Simulation summary

Calculations on the gas-phase dissociation AsH2(SiMe3)⁺ → AsH2⁺ + SiMe3 with ωB97M-V//ωB97X-D3(BJ) (remark: not checked against measurements) yield a fragmentation energy at 0 K of 4.18 eV.
Calculations on the gas-phase dissociation W(iPr)Cl5⁺ (rearranged) → W(iPr)Cl4⁺ + Cl with ωB97M-V//ωB97X-D3(BJ) (remark: not checked against measurements; a ground state's spin is unsure) yield a fragmentation energy at 0 K of 2.96 eV.
With ωB97M-V//ωB97X-D3(BJ), we obtain for the gas-phase fragmentation of SiFCl⁺ to F⁺ and neutral SiCl (remark: not checked against measurements) a fragmentation energy at 0 K of 13.71 eV.
With ωB97M-V//ωB97X-D3(BJ), we obtain for the gas-phase dissociation SnH3(OMe)⁺ → SnH2(OMe)⁺ + H (remark: not checked against measurements) a fragmentation energy at 0 K of 1.30 eV.